DFT results

Crystal & Space group & Case & Theory & Remark & Surface energy [J/m2] \\
\hline
Ir5 Mo1 V4 & P4/mmm & (110) slab, slab thickness = 3.9 Å & LDA & doubtful: it includes the strain energy of another functional's geometry & 3.71 \\
Nb1 Sb1 Ti2 & P4/mmm & (110) slab, slab thickness = 9.7 Å & r²SCAN & - & 1.43 \\